First-principles data

Ga3AlP4 [P-43m], La on Ga's site, an ordered alloy; r2SCAN with HSE06 band edges (remark: a charge may not be stable); maximum stable charge state 1 e; q_min (lowest stable charge state) 0.00 e
cubic boron arsenide [F-43m, no. 216], iodine atom occupying an arsenic lattice site; DD-RSH-CAM; maximum stable charge state 2 e; q_min (lowest stable charge state) 0.00 e
wurtzite GaN [P63mc], Zn on Ga's site; DD-RSH-CAM (remark: a further charge may be stable; this method missed its lab check); maximum stable charge state 1 e
MgZn3Se4 [P-43m], Ge on Zn's site, an ordered alloy; HSE06 hybrid DFT; maximum stable charge state 2 e; q_min (lowest stable charge state) 0.00 e